{"compound": "wurtzite gallium nitride", "system": "Rh substituting for Ga, charge 0, spin 1, about C3v symmetry, nucleus: Rh with 4 N at 1.99 to 2.07 Å, part of the defect and with the most spin", "method": "r2SCAN on HSE06 geometries", "remark": "transition-metal guests' couplings missed their lab check; the orbital term is left out, and may be large", "isotropic hyperfine constant a_iso of rhodium-103 [MHz]": 47.7, "anisotropic ¹⁰³Rh hyperfine constant b (A∥ = a + 2b) [MHz]": 14.9}